Calculated properties

At the BEEF-vdW level, VSn4Te10 [P-3m1] shows a magnetic moment of 0.1 Bohr magnetons per atom.
According to r2SCAN, Pt7Si [Fm-3m] has a Voigt-Reuss-Hill Poisson ratio ν_VRH of 0.406, a polycrystalline longitudinal sound velocity of 4.156 km s⁻¹, a transverse sound velocity vt of the polycrystalline aggregate of 1.654 km s⁻¹ and an elastic Debye temperature θD of 226.0 K.
At the PET-MAD-S 1.6 (machine-learned potential) level, IrN2 [P21/c] (-0.75% biaxial strain in the (100) plane) shows an average volume per atom of 9 Å3/atom.
According to r2SCAN+rVV10, Ni2Se [Cmcm] has an average volume per atom of 15 Å3/atom.
At the r2SCAN level, HfPdAg [I4mm] (uniaxially strained by +1% along [110]) shows a ⟨ε⊥⟩ of -0.241 %.
According to SevenNet-l3i5 (machine-learned potential), Zr3PO [R3] (R3 ordering, 62% unlike pairs) has an energy relative to the R-3 ordering with 25% unlike pairs of 38.05 meV per atom.
At the DD-PBE0 level, N [P63/mmc] shows a reflectance at 589 nm of 1.423 %, an index of refraction n for 589 nm light of 1.271, a 589 nm extinction coefficient of 0.000, an index of refraction n for 193 nm light of 1.295 and a 193 nm extinction coefficient of 0.000. When N2 (solid) is measured, the refractive index is 1.22 (at 488 nm, 60 K).
According to HSE06, Co3Ni [P4/mmm] has a calculated energy gap of 0.0 eV.